Task: estimate the r2SCAN+rVV10+SOC result for C40 Si2W (-0.5% strain applied along the [1-100] axis).
Answer: energy relative to the unstrained cell 0.442 meV/atom and uniaxial stress, positive in tension -2.147 GPa

Q: What does r2SCAN give for As3Ga4InP2 in R3m, #160 (ε_biax = -1.2% in the (0001) plane)?
A: The volume is 22.4 Å³ per atom.